At the optB88-vdW level, CaLaRhCo (space group Amm2) shows a density of states within about 0.2 eV of the Fermi energy of 0.842 states/eV per atom, an average v_F of 1.993 10⁵ m/s, a spin polarisation near the Fermi level of -34.34 % and a maximum spin magnetic moment on a single atom of 0.600 Bohr magnetons.

At the HSE06 level, Zr3TiC (space group Pm-3m) shows a density of states within about 0.2 eV of the Fermi energy of 1.046 states/eV per atom, a Hill shear modulus of 60.82 GPa, a Hill-averaged Young's modulus of 159.0 GPa, an elastic tensor component C11 of 220.3 GPa, an elastic tensor component C12 of 96.17 GPa and an elastic tensor component C44 of 59.99 GPa.

According to HSE06, monoclinic CCa2Fe2Ge2 (space group C2/m, monoclinic) has a density of states within about 0.2 eV of the Fermi energy of 0.320 states/eV per atom.

According to LDA, cubic AgNiZr2 (space group Fm-3m, cubic) has a density of states within about 0.2 eV of the Fermi energy of 1.262 states/eV per atom and an average v_F of 3.310 10⁵ m/s.

According to r2SCAN, tetragonal CdMn2Si (space group P4/mmm, tetragonal) has a density of states within about 0.2 eV of the Fermi energy of 0.509 states/eV per atom, an average v_F of 4.018 10⁵ m/s, a spin polarisation near the Fermi level of -15.29 % and a maximum spin magnetic moment on a single atom of 2.974 Bohr magnetons.

According to PBEsol, orthorhombic CuPtY2 (space group Amm2, orthorhombic) has a density of states within about 0.2 eV of the Fermi energy of 0.635 states/eV per atom, an average v_F of 4.185 10⁵ m/s, a Hill shear modulus of 30.31 GPa, a Hill-averaged Young's modulus of 82.06 GPa, a polarization-averaged intraband plasma energy of 3.999 eV and a direction-averaged ρλ of 15.40 10⁻¹⁶ Ω m².

According to WC, YZn2Ge (space group P4/mmm) (+1.6% biaxial strain in the (001) plane) has a density of states within about 0.2 eV of the Fermi energy of 0.309 states/eV per atom and an average v_F of 8.668 10⁵ m/s.

At the BLYP level, Co4GaAlSn2 (space group Pmmm) shows a density of states within about 0.2 eV of the Fermi energy of 0.411 states/eV per atom, a spin polarisation near the Fermi level of 10.59 % and a maximum spin magnetic moment on a single atom of 0.671 Bohr magnetons.

At the r2SCAN level, trigonal F6NaRbZn (space group P312, trigonal) (using the RbNaHgF6 cell parameters) (remark: doubtful: two programs disagree under PBEsol) shows a density of states within about 0.2 eV of the Fermi energy of 1.269 states/eV per atom.

According to PBEsol+SOC, tetragonal Mg2TaTi (space group P4/mmm, tetragonal) (using the TiTaIn2 cell parameters) has a density of states within about 0.2 eV of the Fermi energy of 0.925 states/eV per atom, a maximum spin magnetic moment on a single atom of 0.665 Bohr magnetons and a largest absolute orbital contribution to an atom's magnetic moment of 0.013 Bohr magnetons.

At the r2SCAN level, PdNi2Ge4 (space group R-3m) shows a density of states within about 0.2 eV of the Fermi energy of 0.316 states/eV per atom.

At the PBEsol level, orthorhombic PtSi2 (space group Pnnm, orthorhombic) shows a density of states within about 0.2 eV of the Fermi energy of 0.327 states/eV per atom, a polarization-averaged intraband plasma energy of 4.124 eV and a direction-averaged ρλ of 17.01 10⁻¹⁶ Ω m².

At the PBEsol level, orthorhombic AuMo (space group Pmmn, orthorhombic) shows a density of states within about 0.2 eV of the Fermi energy of 0.648 states/eV per atom and an average v_F of 4.283 10⁵ m/s.

At the PBEsol level, tetragonal Ge2HfPd (space group P4/mmm, tetragonal) shows a density of states within about 0.2 eV of the Fermi energy of 0.512 states/eV per atom, an average v_F of 5.727 10⁵ m/s, a Hill shear modulus of 23.65 GPa, a Hill-averaged Young's modulus of 67.23 GPa, an elastic tensor component C11 of 161.2 GPa and an elastic tensor component C12 of 154.2 GPa.

At the vdW-DF-cx level, rhombohedral CY3 (space group R-3c, rhombohedral) shows a density of states within about 0.2 eV of the Fermi energy of 1.377 states/eV per atom.

According to LDA, cubic Al4ScTa (space group F-43m, cubic) has a density of states within about 0.2 eV of the Fermi energy of 0.281 states/eV per atom.

At the rVV10 level, orthorhombic Ir4Ni (space group Immm, orthorhombic) shows a density of states within about 0.2 eV of the Fermi energy of 1.154 states/eV per atom.

At the mBEEF level, tetragonal CaLaRu2Sn2 (space group P4mm, tetragonal) (+4.5% biaxial strain in (001), no Poisson relaxation) shows a density of states within about 0.2 eV of the Fermi energy of 0.554 states/eV per atom, a ΔE vs. the undeformed cell of 56.18 meV atom⁻¹ and a ⟨σ_∥⟩ (tension positive) of 7.785 GPa.

According to WC, TiIrCoAl (space group F-43m) (at 16 GPa) (remark: doubtful: the average over energy may be far from the value at the Fermi level itself, and can even change the other way) has a density of states within about 0.2 eV of the Fermi energy of 0.415 states/eV per atom and a spin polarisation near the Fermi level of 56.31 %.

At the r2SCAN level, tetragonal CuTi2Zr (space group P4/mmm, tetragonal) shows a density of states within about 0.2 eV of the Fermi energy of 0.948 states/eV per atom, an average v_F of 2.148 10⁵ m/s, a polarization-averaged intraband plasma energy of 2.816 eV, a free-carrier plasma energy in the ab plane of 3.185 eV, an ω_p ∥ c of 1.873 eV and a direction-averaged ρλ of 17.82 10⁻¹⁶ Ω m².

According to PBEsol+SOC, rhombohedral Co3RuSc2 (space group R-3m, rhombohedral) has a density of states within about 0.2 eV of the Fermi energy of 1.193 states/eV per atom, a maximum spin magnetic moment on a single atom of 0.793 Bohr magnetons and a largest absolute orbital contribution to an atom's magnetic moment of 0.058 Bohr magnetons.

At the LDA level, Si2CGe (space group Pmn21) (+2.4% uniaxial strain along [010], other dimensions held) shows a density of states within about 0.2 eV of the Fermi energy of 0.168 states/eV per atom, a ΔE vs. the undeformed cell of 7.283 meV atom⁻¹ and an axial stress under uniaxial loading (tensile positive) of 6.361 GPa.

At the LDA level, In3NSb2 (space group P3m1) shows a density of states within about 0.2 eV of the Fermi energy of 0.258 states/eV per atom.

At the PBEsol level, monoclinic Si4Ti3Zr (space group Cm, monoclinic) (under uniaxial strain of +1% in the [100] direction) shows a density of states within about 0.2 eV of the Fermi energy of 0.374 states/eV per atom, a ΔE vs. the undeformed cell of 0.754 meV atom⁻¹ and an axial stress under uniaxial loading (tensile positive) of 1.600 GPa.

According to LDA+SOC, hexagonal VZn3 (space group P6_3/mmc, hexagonal) has a density of states within about 0.2 eV of the Fermi energy of 0.677 states/eV per atom, a maximum spin magnetic moment on a single atom of 0.619 Bohr magnetons and a largest absolute orbital contribution to an atom's magnetic moment of 0.007 Bohr magnetons.

At the rVV10 level, 1T-PdSe2 (space group P-3m1, trigonal) shows a density of states within about 0.2 eV of the Fermi energy of 0.431 states/eV per atom and an average v_F of 5.280 10⁵ m/s.

According to vdW-DF-cx, trigonal MoSSe3Ti (space group P3m1, trigonal) (+0.8% biaxial strain parallel to (0001)) has a density of states within about 0.2 eV of the Fermi energy of 0.354 states/eV per atom.

According to r²SCAN+rVV10, tetragonal As2Co2Sr (space group I4/mmm, tetragonal) has a density of states within about 0.2 eV of the Fermi energy of 0.516 states/eV per atom, a spin polarisation near the Fermi level of 20.47 % and a maximum spin magnetic moment on a single atom of 0.755 Bohr magnetons.

At the PBEsol level, hexagonal AlHfTi6 (space group P-6m2, hexagonal) shows a density of states within about 0.2 eV of the Fermi energy of 0.902 states/eV per atom.

According to HSE06, orthorhombic GeSc (space group Cmcm, orthorhombic) (applied [001]–[100] shear of +1.5%) has a density of states within about 0.2 eV of the Fermi energy of 0.387 states/eV per atom, an average v_F of 5.889 10⁵ m/s, a ΔE vs. the undeformed cell of 1.417 meV atom⁻¹ and a shear stress τ of 1.592 GPa.

According to SCAN, rhombohedral AlCuNiSr (space group R3m, rhombohedral) has a density of states within about 0.2 eV of the Fermi energy of 0.526 states/eV per atom and an average v_F of 5.833 10⁵ m/s.

According to HSE06, NiCuGaAl (space group F-43m) has a density of states within about 0.2 eV of the Fermi energy of 0.175 states/eV per atom and an average v_F of 13.70 10⁵ m/s.